Simulation summary

Q: What does GGA-PBEsol give for Nb5CoAl2 (space group I4/mcm)?
A: The net moment is 0.00 μB per atom.

Task: estimate the r2SCAN+rVV10 result for IrAsS (space group Pbca).
Answer: net moment 0.00 μB per atom

Q: What does r2SCANh give for orthorhombic Zn3Si2As6H4 (space group I212121, no. 24)?
A: The net moment is 0.00 μB per atom.

Task: estimate the r2SCAN+rVV10 result for rhombohedral LaInS2 (space group R-3m, no. 166).
Answer: net moment 0.00 μB per atom